Simulation summary

Calculations on the (100) α-PdBi₂ surface [C2/m, #12] (Bi termination above Bi and Pd) with DFT (r2SCAN) yield a workfunction of 4.1 eV.
Calculations on the (0001) C14 Laves phase SmRu₂ surface (Sm termination above 3 Ru) with DFT (r2SCAN) yield a workfunction of 2.0 eV.
With DFT (r2SCAN), we obtain for the (100) L12 TiPd₃ surface (2 Pd termination above TiPd) a workfunction of 4.5 eV.
With DFT (r2SCAN), we obtain for the (100) La₃Co₂Ga₃ surface [C2/m, #12] (LaGa termination above Ga) a workfunction of 3.0 eV.
Calculations on the (0001) surface of GdCd2 [P6/mmm] (ending in half a plane of Gd over 2 Cd) with DFT (r2SCAN) yield a workfunction of 2.8 eV.
Calculations on the (010) YZr₃Ir₂ surface [Pmc2₁, #26] (Y termination above ZrIr) with DFT (r2SCAN) yield a workfunction of 3.0 eV.
Calculations on the (10-10) surface of HfZrN [P3m1] (ending in half a plane of Zr over N) with DFT (r2SCAN) yield a workfunction of 3.7 eV.
With DFT (r2SCAN), we obtain for the (110) C15 ScFe₂ surface (Fe termination above ScFe) a workfunction of 3.8 eV.
With r2SCAN+rVV10, we obtain for the (100) surface of Ba19In9N9 [C2/m] (ending in Ba over In) a workfunction of 2.9 eV.
With DFT (r2SCAN), we obtain for the (101) surface of ScRh2Si2 [I4/mmm] (ending in half a plane of Sc over Rh) a workfunction of 3.9 eV.
Calculations on the (001) BaMg₂Pt₂ surface [I4/mmm, #139] (Pt termination above 2 Mg) with DFT (r2SCAN) yield a workfunction of 4.4 eV.
With DFT (r2SCAN), we obtain for the (0001) surface of CuIn [P6/mmm] (ending in 2 In over Cu3In) a workfunction of 4.3 eV.
Calculations on the (001) V₄SiC₂ surface [Cmcm, #63] (VSi termination above V) with DFT (r2SCAN) yield a workfunction of 4.4 eV.
With DFT (r2SCAN), we obtain for the (110) surface of Tb4PtGa12 [Im-3m] (ending in 2 Ga over Tb2PtGa2) a workfunction of 4.3 eV.
Calculations on the (011̄2) SmAu₃Al₇ surface [R3̄c, #167] (Au termination above Al) with DFT (r2SCAN) yield a workfunction of 4.0 eV.
Calculations on the (011) ScZr₂Cu₃Al₃ surface [Amm2, #38] (ZrCuAl termination above Al, Cu and Zr) with DFT (r2SCAN) yield a workfunction of 4.2 eV.
Calculations on the (10-10) surface of θ-Ni2Si [P63/mmc] (ending in NiSi over 2 Ni) with DFT (r2SCAN) yield a workfunction of 4.8 eV. Measurements on Ni2Si (Pnma) find a work function of 4.9 eV.
With DFT (r2SCAN), we obtain for the (101̄0) Fe₇Al₂ surface [P3̄m1, #164] (3 Fe termination above Fe₂Al) a workfunction of 3.9 eV.
Calculations on the (01-15) surface of Ba2CaSi2O6 [R-3m] (ending in BaO over SiO2) with DFT (r2SCAN) yield a workfunction of 3.0 eV.
With DFT (r2SCAN), we obtain for the (001) BaInGa surface [C2/m, #12] (Ba termination above In) a workfunction of 2.5 eV.
With DFT (r2SCAN), we obtain for the (111) Sc₃ZnO surface [Pm3̄m, #221] (Sc₃Zn termination above O) a workfunction of 4.0 eV.
Calculations on the (10-12) surface of EuMn2As2 [P-3m1] (ending in Mn over As, As, Mn and Eu) with DFT (r2SCAN) yield a workfunction of 4.5 eV.
With DFT (r2SCAN), we obtain for the (110) Zr₃TaC₄ surface [Pm3̄m, #221] (half a layer of Zr₂C₂ termination above ZrTaC₂) a workfunction of 3.0 eV.
With DFT (r2SCAN), we obtain for the (001) SrAu₂Ge₂ surface [I4/mmm, #139] (Ge termination above 2 Au) a workfunction of 4.5 eV.